Computed values

Experiment gives Si (Fd-3m) a bulk modulus of 99 GPa (experimental reference value).
Task: estimate the GGA-PBEsol result for β-tin elemental silicon.
Answer: bulk modulus 116 GPa

Q: What does GGA-PBEsol give for HgZnTe₂ (P3m1, No. 156)?
A: The bulk modulus is 44 GPa.